Computed values

[HSE06] tetragonal Ti4Fe [I4/m], 6 GPa: calculated bandgap = 0.00 eV
[r2SCAN] Na4LiInO4 [C2]: atomic volume = 14.4 Å³/atom